First-principles data

compound & system & method & remark & ¹⁷O QCC (C_Q) [MHz] & quadrupolar asymmetry parameter η$_{Q}$ \\
\hline
amorphous InGaZnO4 of low density (5.24 g/cm³) & O atom (neighbours Zn at 1.97 Å (which has 4 O), Zn at 1.99 Å (4 O), In at 2.15 Å (4 O), In at 2.20 Å (6 O); 2.56 Å from the defect) at an O vacancy holding one H (charge +1; as H on metal; the missing O was bonded to 2 In and 1 Zn; nearest metals In at 2.0 Å, In at 2.1 Å, Zn at 2.2 Å, Zn at 3.1 Å and Ga at 3.2 Å) & HSE06 on r2SCAN geometries & such values missed their lab check; a learned potential made the glass & 2.05 & 0.73 \\